(100)-oriented ZrCd surface (space group #129), film thickness 9.2 Å by r2SCAN meta-GGA -> work function 3.5 eV
TiVAl₂, (100) slab, ~8 Å thick ({110} of the parent tetragonal lattice) by DFT (PBEsol) -> work function 4.3 eV
(010)-oriented ZrTiNbN₃ surface (space group #15), film thickness 14.0 Å by HSE12s -> work function 2.8 eV
TaSe₂, neutral Se on the Ta site (Se_Ta) in a sheet, supercell size: 36 atoms by SCAN+rVV10 -> work function 5.5 eV
Y2Ni2Sn, (010) film, about 11 Å thick by rMS-RPBEl -> work function 3.7 eV
(010)-oriented Sr₈MgIn₂ surface (space group #71), film thickness 9.6 Å by TM -> work function 2.5 eV
Zr₂TaS₆ (space group #12), 2D sheet, 2 ML by rVV10 -> work function 5.4 eV
Sc5SnBi4 (space group I4/m), (100) surface, 9.4 Å film by r2SCAN meta-GGA -> work function 4.4 eV